First-principles data

When the A step (close-packed, with a square microfacet) on the (111) surface of Co (Fm-3m) (unreconstructed, one layer high, from the vicinal (112) surface with terraces 5.7 Å wide) is calculated with r²SCAN+rVV10 on rescaled PBEsol geometries (remark: this method missed its lab check), the ledge formation energy per edge repeat unit is 421 meV and the step line energy is 170.1 meV/Å.